Simulation summary

[r2SCAN] Cl on O's site in amorphous In2O3, mean over sites, Fermi level at the conduction band minimum, against ½Cl2 and ½O2 (remark: a learned potential made the glass; not checked against measurements; some sites trap no further electrons): formation energy in charge state +1 = 1.14 eV
[LAK on r²SCAN geometries] amorphous indium-gallium oxide (1:1 In:Ga), O atom (bonded to 4 In; 2.96 Å from the defect) at interstitial H (charge -1; as a hydroxyl; nearest metals Ga at 2.4 Å, In at 2.6 Å, Ga at 2.9 Å, Ga at 3.0 Å and Ga at 3.1 Å) (remark: such values missed their lab check; a learned potential made the glass; metals trap two of the electrons, and in HSE06 such forms are almost never as stable as charge +1; includes a lasting rearrangement of the glass): ¹⁷O QCC (C_Q) = 2.60 MHz
[r2SCAN] amorphous In-Ga oxide (In:Ga = 3:1), In atom (bonded to 6 O; 2.47 Å from the defect) at interstitial H (charge -1; as a hydroxyl; nearest metals Ga at 2.5 Å, Ga at 2.5 Å, In at 2.5 Å, In at 2.6 Å and In at 2.7 Å) (remark: such values missed their lab check, which had only other elements; a learned potential made the glass; metals trap two of the electrons, and in HSE06 such forms are almost never as stable as charge +1; the sign means little, as η is near 1): ¹¹⁵In quadrupole coupling C_Q (eQV_zz/h) = -173 MHz, asymmetry η_Q of the quadrupole coupling tensor = 0.97
[LAK + defect scattering theory] Ni2Si (space group Pnma), Cu on Si's site (remark: not checked against measurements): direction-averaged residual resistivity per atomic percent in the dilute limit = 11.1 μΩ cm per at.%
[HSE06 on r²SCAN geometries] InGaZnO4 with an amorphous structure, O atom (bonded to 1 Ga and 2 Zn; 3.44 Å from the defect) at an O vacancy holding two H (charge 0; as two H on metals; the missing O was bonded to 1 Ga and 2 Zn; nearest metals Zn at 1.5 Å, Zn at 2.7 Å, Zn at 2.8 Å, Zn at 3.5 Å and Ga at 3.5 Å) (remark: such values missed their lab check; a learned potential made the glass; the structure isn't a minimum in HSE06; includes a lasting rearrangement of the glass): ¹⁷O QCC (C_Q) = 4.46 MHz
[scalar-relativistic r²SCAN] an isolated pair of neutral H and Lu atoms, lowest electronic state found, head-on collision, by centre-of-mass energy (remark: not checked against measurements): distance of closest approach at 1 eV = 1.251 angstrom, distance of closest approach at 3 eV = 1.161 angstrom, distance of closest approach at 10 eV = 0.977 angstrom, distance of closest approach at 30 eV = 0.760 angstrom, distance of closest approach at 100 eV = 0.537 angstrom, distance of closest approach at 300 eV = 0.3634 angstrom
[r²SCAN+rVV10] Zr(NMe2)4 adsorbed on hydroxylated monoclinic HfO2(-111), with 2.3 terminal OH and 2.3 bridging OH per nm², molecularly adsorbed at 0.76 per nm² (remark: at best metastable, as a reacted form is lower in r2SCAN+rVV10): surface deformation energy = 1.50 eV, adsorbate strain energy (distortion/interaction analysis) = 2.84 eV, interaction energy of the deformed adsorbate and surface = -7.54 eV, nonlocal vdW term of the adsorption energy = -1.18 eV
[transition-state theory on optB88-vdW//r²SCAN+rVV10 (no better than guessing on published processes)] bare Cu(111) as against amorphous SiO2 with 4.1 × 10¹⁴ OH/cm², initial uptake of HfCl4 after the inhibitor 1-octanethiol (100 Pa; a full layer wherever it stays), partial pressure of the precursor: 10 Pa (remark: r2SCAN+rVV10 missed its lab check on sticking probabilities; first steps on ideal surfaces, not a film's selectivity; one patch of a glass that a learned potential made; the slab has a lower form; this approach missed its lab check on selectivity; uptake on Cu(111) is rough): log10 of the ratio of the uptake rate on Cu(111) to that on SiO2 at 150 °C = -44.1, log10 of the ratio of the uptake rate on Cu(111) to that on SiO2 at 250 °C = -36.4
[HSE06 on r²SCAN geometries] amorphous In-Ga-Zn oxide (In:Ga:Zn = 3:1:2), In atom (bonded to 5 O; 2.96 Å from the defect) at interstitial H (charge +1; as a hydroxyl; nearest metals Zn at 2.3 Å, Zn at 2.3 Å, In at 2.6 Å, In at 2.9 Å and In at 3.0 Å) (remark: such values missed their lab check, which had only other elements; a learned potential made the glass): ¹¹⁵In quadrupole coupling C_Q (eQV_zz/h) = -428 MHz
[rev-vdW-DF2] Al/Sc-terminated Al3Sc(111) with Si in a subsurface interstitial position, 1.1 Si atoms/nm², lowest-energy site 2.15–4.3 Å below the surface (remark: a host atom moved far off its site; metastable, as a structure with a displaced host atom lies over 1 eV lower): largest shift in a host atom's position = 1.26 angstrom, host strain energy E_strain = 2.49 eV
[HSE06] freestanding 2H-phase MoS2 monolayer with one S atom replaced by Cl under 4% in-plane biaxial tension (remark: depends on the cell's size; not checked against measurements): zero-charge formation energy from gaseous Cl2 and α-S = 1.00 eV
[harmonic transition-state theory on optB88-vdW//rev-vdW-DF2] the reaction HI* → H* + I* on Mo(110) precovered with 10.7 O per nm², 1.12 nm² cell (remark: the same calculation in rev-vdW-DF2 missed its lab check on clean surfaces' barriers; the layer rearranges into a lower form than its reference; the layer has a lower arrangement that the search missed; the saddle is mainly another motion than the bond's breaking): log10 of the reverse rate constant in s⁻¹ at 300 °C, per site at unit coverages = -3.4